Calculated properties

With r2SCAN+D3(BJ)-ATM, we obtain for the neutral point defect v_Pt (next to 5 Se and 1 Te) in Pt₃SSe₃Te₂ in Cm (27 atoms/cell) (remark: doubtful: the average over energy may be far from the value at the Fermi level itself, and can even change the other way) a density of states within about 0.4 eV of the Fermi energy of 0.237 states/eV per atom. With hybrid DFT (HSE06), we obtain for the point defect Zn_Pd in Ni₄PdV in F-43m (1/4 substitution) a density of states within about 0.4 eV of the Fermi energy of 0.600 states/eV per atom. Calculations on the point defect Si_Al (5-fold site) in Al₃Zn₅La₂ in C222 (1/9 substitution) with r2SCAN+SOC yield a density of states within about 0.4 eV of the Fermi energy of 0.385 states/eV per atom. With rMS-RPBEl, we obtain for Nb₂HfB₄ in Immm a density of states within about 0.4 eV of the Fermi energy of 0.175 states/eV per atom. Calculations on Ni₁₅Fe₄Mn in P4/mmm with DFT-PBEsol yield a density of states within about 0.4 eV of the Fermi energy of 0.850 states/eV per atom, a spin polarization near E_F of -42.60 %, a shear modulus (VRH average) of 109.2 GPa, a VRH Young's modulus of 281.2 GPa, an elastic constant C11 of 311.5 GPa and an elastic constant C12 of 175.2 GPa. With r2SCAN-L, we obtain for the neutral point defect Sᵢ in GaInS₂ in I4/mcm (32 atoms/cell) a density of states within about 0.4 eV of the Fermi energy of 0.107 states/eV per atom. Calculations on a neutral Ge vacancy (next to 1 Ge and 3 Sn) in SnGe in Cm (36-atom cell) with SG4 yield a density of states within about 0.4 eV of the Fermi energy of 0.245 states/eV per atom. Calculations on ZnPr₂BaO₅ in I4/mcm with DFT (r2SCAN) yield a density of states within about 0.4 eV of the Fermi energy of 0.144 states/eV per atom, a spin polarization near E_F of 100 % and a largest single-site spin moment (m_max) of 1.885 μ_B.